DFT results

HSE06 gives Y substituting for Nb (site 3 of 3) in Nb5Si3 (space group Fmmm) (1 in 20) a DOS near EF (about ±0.4 eV) of 0.289 states/eV per atom. PBEsol predicts that a (100)-oriented surface of Np₂Ni₂In (space group P4/mbm) (7.0 Å thin film) (remark: not the ground state) has an average nearest-neighbor distance ⟨dNN⟩ of 2.578 Å, a distance between the top and bottom atomic planes of the slab of 5.493 Å and a shortest interatomic distance of 2.485 Å. PBEsol predicts that a neutral P vacancy (next to 4 In) in In4AlP2As3 (space group Imm2) (30-atom cell) has a theoretical maximum bandgap in the neighbourhood of the Fermi energy of 0.527 eV and a theoretical highest occupied to lowest unoccupied eigenvalue gap of 0.000 eV. r²SCAN predicts that a (11-20)-oriented surface of Ti₄GaSn (space group P-6m2) (6.9 Å thin film) has a DOS near EF (about ±0.2 eV) of 1.048 states/eV per atom. HSE06 predicts that iron on the iridium site (Fe_Ir) in IrCoSi (space group P4/nmm) (1 out of 8) has a near-EF spin polarization of -42.85 % and a maximum atom-resolved spin moment of 3.018 μB. LDA predicts that Mg₂ZnN₂ (space group C2/m) (remark: doubtful) has a harmonic mean of the directional hole effective masses of 0.434 m_e. HSE06 predicts that a (010)-oriented surface of Ba₂CaWO₆ (space group C2/m) (5.9 Å thin film) has an ionization potential of 5.78 eV. HISS predicts that a slab model of the (0001) surface of Mg₂CuAl (roughly 13 angstroms thick, using the ordered phase's crystallographic axes, outermost magnesium atoms replaced by calcium) has a DOS near EF (about ±0.2 eV) of 0.432 states/eV per atom. HSE06+D3(BJ) gives a neutral vacancy on the sulfur sublattice (V_S) (site 4 of 7) in TaW₃S₇Te (space group P1) (24 atoms per supercell, pure elements as reference) (remark: doubtful: it includes the strain energy of another functional's geometry) a defect formation enthalpy ΔHf of 3.85 eV. vdW-DF3-opt1 predicts that the (010) surface of SrCaHgP2 (space group Cmc21) (8.3 Å film) (remark: doubtful: it includes the strain energy of another functional's geometry) has a γ_surf of 0.90 J m-2. r²SCAN predicts that the (001) surface of RuAl2 (space group Fddd) (8.8 Å film) has an average nearest-neighbor distance ⟨dNN⟩ of 2.557 Å, a distance between the top and bottom atomic planes of the slab of 6.720 Å and a shortest interatomic distance of 2.505 Å. PBEsol predicts that Cs3Rb3Bi2 (space group P3m1) has a DOS near EF (about ±0.2 eV) of 0.557 states/eV per atom, a Voigt–Reuss–Hill shear modulus of 4.72 GPa, a Young's modulus (Voigt–Reuss–Hill average) of 12.15 GPa, a single-crystal elastic constant C11 of 17.09 GPa, a single-crystal elastic constant C12 of 8.23 GPa and a single-crystal elastic constant C13 of 3.58 GPa. vdW-DF2 predicts that a two-dimensional (2D) nanosheet of NiRe₂O₈ (space group P-3m1) (1-layer slab) has a magnetic moment per atom of 0.18 Bohr magnetons per atom. MACE-MPA-0 (machine-learned potential) gives a neutral copper interstitial defect (Cuᵢ) in Ca₆TiO₈ (space group Fm-3m) (30 atoms per supercell, pure elements as reference) a defect formation enthalpy ΔHf of 2.04 eV. HSE03 gives silicon on the aluminum site (Si_Al) (4-fold site) in RuPtAl₄ (space group R-3m) (1 out of 16) a DOS near EF (about ±0.4 eV) of 0.360 states/eV per atom. r2SCAN+D3(BJ) predicts that the (010) surface of Cu2GeS2Se (space group Imm2) (16.8 Å film) has an ionization potential of 4.69 eV.